With HSE06-D3(BJ)//r2SCAN+rVV10, we obtain for the reaction O-H* + ZrCp(NMe2)3 → O-Zr(C5H5)(NMe2)2* + HNMe2 (first ligand exchange) on α-Al₂O₃(0001), chlorinated, 5.1 terminal Cl plus 5.1 bridging OH per nm² (1.37 nm² supercell) (remark: r2SCAN+rVV10 missed its lab check on barriers; a higher saddle may lie on the way; a lower path may exist; the saddle covers only a later part of the step) a ΔE‡ (from an intermediate) of 4.63 eV and an ETS − E(separated reactants) of 1.81 eV.
Calculations on the reaction Si-O + HCl → Si-Cl + H-O of one molecule with one Si-O bond in amorphous HfSiO4 (lowest found in a search over such bonds) with PBE0-D3(BJ) on r2SCAN+rVV10 geometries (remark: the same calculation in r2SCAN+rVV10 missed its lab check on reaction energies; a learned potential made the glass; the search is unsure in glasses with a metal; the attacked bond doesn't fully break) yield a reaction energy ΔE referenced to the isolated molecule and the bare glass, negative if favorable of -0.69 eV.
With LAK with a full core hole on r2SCAN geometries, we obtain for an O atom (neighbours Ga at 1.81 Å (which has 4 O), Ga at 1.89 Å (6 O), In at 2.03 Å (5 O); 2.52 Å from the defect) at an O vacancy (charge 0; the missing O was bonded to 2 In and 2 Ga; nearest metals Ga at 1.8 Å, In at 1.8 Å, Ga at 2.2 Å, In at 2.8 Å and Ga at 3.5 Å) in amorphous indium-gallium oxide (1:2 In:Ga) (remark: such values missed their lab check; a learned potential made the glass; includes a lasting rearrangement of the glass) an O K-edge onset energy relative to that of the same atom in the defect-free cell of 0.00 eV and an E_centroid(with defect) − E_centroid(without defect) for the same atom's O K-edge absorption of -0.07 eV.
With PBEsol + Landauer transport, we obtain for molybdenum on the Al sublattice at the Σ5 (310)[001] symmetric tilt grain boundary in L1₂-ordered Al₃Sc (GB solute coverage = 0.95 atoms nm⁻²) (remark: the same calculation in r2SCAN missed its lab check on pure metals' clean boundaries; may not be converged) a ΔRA relative to the clean boundary of 0.12 fΩ m², an AR of 1.88 fΩ m², a mean reflection coefficient for electrons of 52.2 % and a specific Landauer conductance (per unit area) of 0.2780 ×10¹⁵ S/m².